DFT results

- 3R-AgScO$_{2}$, neutral O vacancy defect (Vac$_\text{O}$), O-rich regime: DFT-r2SCAN formation energy E$_{f}$ 4.76 eV
- MoAs$_{2}$S in P-1: DFT-r2SCAN crystal density 5.65 g/cm^3, energy above the lowest-energy combination of other phases 20 meV atom⁻¹, cohesive energy 4.03 eV atom⁻¹, density of states at the Fermi level 0.12 per eV per atom
- Ni$_{20}$As$_{17}$Te$_{8}$ in P-3m1: DFT-r2SCAN bulk elastic modulus 71 GPa
- MnFeGe in Pnma: DFT-r2SCAN shear modulus G 64 GPa, Young's modulus 166 GPa